Computed values

Q: What does PET-MAD-S 1.6 (machine-learned potential) give for Cu2InAlO4 (C2/m) (+0.8% uniaxial strain along [010])?
A: The energy relative to the unstrained cell is 0.395 meV/atom and the uniaxial stress, positive in tension is 1.385 GPa.

Q: What does PBEsol give for MoSi6W2 (Fmmm) (under uniaxial strain of -1.5% in the [001] direction)?
A: The energy relative to the unstrained cell is 4.491 meV/atom and the uniaxial stress, positive in tension is -7.261 GPa.

Task: estimate the PET-OMat-S+D3(BJ) (machine-learned potential) result for MgN2Si (R3m) (-3% (0001) biaxial strain).
Answer: energy relative to the unstrained cell 25.23 meV/atom and mean in-plane stress, positive in tension -13.32 GPa

Task: estimate the PBE result for pseudobrookite MgO5Ti2 (-1% (001) biaxial strain).
Answer: energy relative to the unstrained cell 2.682 meV/atom and mean in-plane stress, positive in tension -3.635 GPa

Task: estimate the CHGNet 0.3.0 (machine-learned potential) result for Cd4HgSe5 (P3m1) (+2.4% (0001) biaxial strain).
Answer: energy relative to the unstrained cell 5.673 meV/atom and mean in-plane stress, positive in tension 1.195 GPa

Task: estimate the PBEsol+D3 result for AlBiO3 (R-3) (+2.4% biaxial strain in (0001), no Poisson relaxation) (remark: doubtful: it relaxed to a cell whose proportions differ from the given one's by over 8%).
Answer: energy relative to the unstrained cell 14.01 meV/atom and mean in-plane stress, positive in tension 6.759 GPa

Q: What does BKS (force field) give for α-cristobalite O2Si (P4_12_12) (under uniaxial strain of -2% in the [110] direction)?
A: The energy relative to the unstrained cell is 0.978 meV/atom and the uniaxial stress, positive in tension is -1.172 GPa.

Task: estimate the PBE result for HgTe (F-43m) (+1.6% uniaxial deformation along [110], cell otherwise fixed).
Answer: energy relative to the unstrained cell 1.572 meV/atom and uniaxial stress, positive in tension 0.858 GPa

Q: What does PET-OMat-S (machine-learned potential) give for CsCl-type MnNi (-2% (001) biaxial strain)?
A: The energy relative to the unstrained cell is 1.775 meV/atom and the mean in-plane stress, positive in tension is -1.045 GPa.

Task: estimate the PBEsol result for AsGa3Sb2 (Imm2) (+0.8% (001) biaxial strain).
Answer: energy relative to the unstrained cell 0.838 meV/atom and mean in-plane stress, positive in tension 0.683 GPa

Q: What does EAM (force field) give for Co2Cu3Al2 (R3m) (-1% biaxial strain in the (0001) plane)?
A: The energy relative to the unstrained cell is 1.355 meV/atom and the mean in-plane stress, positive in tension is -1.700 GPa.

Q: What does PBE give for KMgSb (P4/nmm) (-1% (001) biaxial strain)?
A: The energy relative to the unstrained cell is 1.065 meV/atom and the mean in-plane stress, positive in tension is -0.523 GPa.

Task: estimate the BLYP result for gamma′-Fe3NNi (+1.5% uniaxial deformation along [110], cell otherwise fixed) (remark: doubtful: it includes the strain energy of another functional's geometry).
Answer: energy relative to the unstrained cell -14.87 meV/atom

Task: estimate the PET-OMat-S (machine-learned potential) result for AsCu3Li3P (P3m1) (under uniaxial strain of +1% in the [1-100] direction).
Answer: energy relative to the unstrained cell -0.146 meV/atom and uniaxial stress, positive in tension 0.005 GPa

Task: estimate the PBEsol result for zircon-type O4SiZr (+1.5% uniaxial deformation along [001], cell otherwise fixed).
Answer: energy relative to the unstrained cell 3.159 meV/atom and uniaxial stress, positive in tension 6.593 GPa

Q: What does Stillinger-Weber (force field) give for Cd2SSe (Pmn2_1) (+1.5% (001) biaxial strain)?
A: The energy relative to the unstrained cell is 3.770 meV/atom and the mean in-plane stress, positive in tension is 1.509 GPa.

Q: What does MACE-MPA-0 (machine-learned potential) give for CuLa2RuSb4 (P-4m2) (+1% biaxial strain in (100), no Poisson relaxation)?
A: The energy relative to the unstrained cell is 1.968 meV/atom and the mean in-plane stress, positive in tension is 1.214 GPa.

Q: What does MACE-MPA-0 (machine-learned potential) give for CrTiN2 (P4/mmm) (+1.2% uniaxial strain along [001])?
A: The energy relative to the unstrained cell is 1.403 meV/atom and the uniaxial stress, positive in tension is 4.133 GPa.

Task: estimate the LDA result for shandite Ni3Pb2S2 (+3% biaxial strain in (0001), no Poisson relaxation).
Answer: energy relative to the unstrained cell 17.30 meV/atom and mean in-plane stress, positive in tension 5.032 GPa

Q: What does rigid-ion Morse (force field) give for O4SiTi (F-43m) (+1.5% (001) biaxial strain)?
A: The energy relative to the unstrained cell is 2.434 meV/atom and the mean in-plane stress, positive in tension is 1.294 GPa.

Task: estimate the r2SCAN result for AuIn2Sn2 (C2/c) (+1.2% uniaxial strain along [001]) (remark: doubtful).
Answer: energy relative to the unstrained cell 0.258 meV/atom

Q: What does PET-MAD-S 1.6 (machine-learned potential) give for HfZrNbN3 (Imm2) (+2% uniaxial strain along [100])?
A: The energy relative to the unstrained cell is 3.304 meV/atom and the uniaxial stress, positive in tension is 4.632 GPa.

Task: estimate the PBE+D4 result for CdZnSeS (Pmm2) (-3% biaxial strain in the (001) plane).
Answer: energy relative to the unstrained cell 8.381 meV/atom and mean in-plane stress, positive in tension -1.919 GPa

Q: What does PET-OMat-S (machine-learned potential) give for CdMgO4Zn2 (Amm2) (under uniaxial strain of +1.6% in the [010] direction)?
A: The energy relative to the unstrained cell is 1.086 meV/atom and the uniaxial stress, positive in tension is 1.553 GPa.